First-principles data

Compound; Space group; System; Method; Remark; Net magnetic moment [μB per atom]; observed
hexagonal YCo5; P6/mmm; -; DFT-PBEsol; -; 1.2; saturation moment per atom 1.38 μB
(110) cubic Fe3Al surface; Fm-3m; 8.1 Å film; DFT-PBE; -; 1.7; -
orthorhombic CrGe2S3; Immm; -; DFT-PBEsol; -; 0.7; -
(10-10) NiAs-type MnSb surface; -; 14.2 Å film; DFT-PBEsol; -; 1.7; -
trigonal RhCo2; P-3m1; -; DFT-PBE; -; 1.4; -
Ru; -; (0001) thin film, about 9 Å thick, with Fe for the outermost Ru; DFT-PBE; -; 1.2; -
(100) orthorhombic YCrO3 surface; -; 8.3 Å film; DFT-PBEsol; not the ground state; 0.6; -
CoNi2; -; (0001) film, about 12 Å thick ({111} on the underlying cubic axes), with Cu for the outermost Ni; optB88-vdW; -; 0.7; -
trigonal Ag2Cr3SeS5Te; P3; -; DFT-r2SCAN; -; 0.2; -
VPt3; Pm-3m; -; revPBE; -; 0.3; saturation moment per atom 0.0253 μB (Cu3Au type, atomically ordered)
orthorhombic Mg4CoNi; C222; -; DFT-PBEsol; -; 0.1; -
alpha-Tb; -; -; DFT-PBEsol; "not the ground state; doubtful: the run may have ended in a false, metastable or unconverged electronic or spin state"; 7.1; saturation moment per atom 9.25 μB